Calculated properties

r²SCAN run on LaMn2Ge2H in I4mm finished: magnetic moment = 0.00 μ_B/atom
r²SCAN run on La3ScGe3 in No. 189 (remark: the magnetic order is undecided) finished: magnetic moment = 0.03 μ_B/atom
r²SCAN run on SrSc2O2 in No. 129 (remark: the magnetic order is undecided) finished: magnetic moment = 0.06 μ_B/atom
r2SCAN+rVV10 run on Ag2ZnCoS3 in No. 194 finished: magnetic moment = 0.00 μ_B/atom
r²SCAN run on Ti3Ru3OsSb2 in No. 160 finished: magnetic moment = 0.00 μ_B/atom
r2SCAN+U run on LiMnOF in No. 156 finished: magnetic moment = 0.00 μ_B/atom
r2SCAN+U run on LaMnHfO5 in No. 7 finished: magnetic moment = 0.00 μ_B/atom
PBEsol run on Mg6Co5Zn in No. 74 finished: magnetic moment = 0.37 μ_B/atom